Calculated properties

GGA-PBE gives the B1 scandium antimonide(0 0 1) surface (thickness t = 11.8 Å) a work function of 4.31 eV.
PBE+D3(BJ) predicts that a 2D form of rhombohedral ordered PtS0.5Te0.5 [No. 160] (3 ML) (remark: doubtful) has a work function of 4.59 eV.
PBE+D3(BJ) predicts that a 2D form of tetragonal CuSnO2 [No. 99] (1L nanosheet) has a work function of 5.11 eV.
GGA-PBEsol predicts that a (111)-cut slab of GdPt3 (ca. 9 Å thick, outermost gadolinium exchanged for lanthanum) has a work function of 3.56 eV.
LDA predicts that the (11-20) surface of PbGeCSi [R3m] (5.7 Å film) has a work function of 4.71 eV.
GGA-PBEsol predicts that the orthorhombic PtPdGeSi(1 0 0) surface [No. 31] (thickness t = 5.4 Å) has a work function of 4.71 eV.
Experiment gives C (graphene) a work function of 4.5 eV (monolayer, neutral graphene). LDA gives a 2D form of rhombohedral C (carbon) [No. 166] (1L nanosheet) (remark: doubtful) a work function of 4.56 eV.
rVV10 gives a (110)-cut slab of GaBi (gallium bismuthide) (film thickness ~13 Å) a work function of 4.29 eV.
GGA-PBEsol predicts that a (010)-cut slab of ordered Ta0.25Nb0.75Ru (~12 Å thick, indexed on the ordered crystal's axes, outermost Nb replaced by V) has a work function of 4.74 eV.
r²SCAN gives the (1 0 0) surface of orthorhombic TiSi (titanium monosilicide) [No. 65] (thickness t = 9.1 Å) a work function of 3.92 eV.
r²SCAN gives the tetragonal TaP4(1 0 1) surface [No. 123] (thickness t = 10.8 Å) a work function of 4.75 eV.
GGA-PBE predicts that a (10-10)-cut slab of MoP (molybdenum phosphide) (ca. 14 Å thick, outermost phosphorus exchanged for carbon) has a work function of 4.26 eV.
GGA-PBEsol gives the tetragonal Zr2Fe(1 0 1) surface [No. 140] (thickness t = 8.3 Å) a work function of 3.78 eV.
GGA-PBEsol gives the point defect Bi(Sn) in a sheet of TiSnS2Se2 (x_Bi = 16.7%) (remark: doubtful) a work function of 5.68 eV.
vdW-DF gives the monoclinic ordered Hf0.5Zr0.5Si(1 0 0) surface [No. 11] (thickness t = 5.3 Å) a work function of 3.59 eV.
Measurements on Te (hexagonal, P3121) find a work function of 4.95 eV. r²SCAN predicts that the (0001) surface of trigonal Te [P3121] (11.9 Å film) has a work function of 5.52 eV.
GGA-PBE predicts that the trigonal Ge5Si2C(11-20) surface [No. 156] (thickness t = 5.6 Å) has a work function of 4.59 eV.
In experiments on ZnO (P63mc), the work function is 4.3 eV (approximate, electron transport layer). GGA-PBEsol gives the rock-salt zinc oxide(1 1 0) surface [No. 225] (thickness t = 9.1 Å) a work function of 5.23 eV.
r²SCAN predicts that the (110) surface of MgCd [Pmma] (6.9 Å film) has a work function of 3.94 eV.
PBE+rVV10L gives a sheet of NbMoSe4 [Pmma] (1 layer) a work function of 5.50 eV.
GGA-PBE predicts that the (110) surface of B2 RuTi [Pm-3m] (6.5 Å film) has a work function of 4.57 eV.
GGA-PBEsol predicts that the (0 0 1) surface of monoclinic MoP4 (molybdenum tetraphosphide) [No. 15] (thickness t = 5.4 Å) has a work function of 5.02 eV.
Experiment gives Li (bcc, Im-3m) a work function of 2.9 eV (polycrystal, field emission). r²SCAN gives the face-centered cubic lithium metal(0 0 1) surface (thickness t = 8.6 Å) a work function of 3.10 eV.
GGA-PBEsol predicts that the (100) surface of Cr3Fe4 [C2/m] (8.3 Å film) (remark: doubtful) has a work function of 3.76 eV.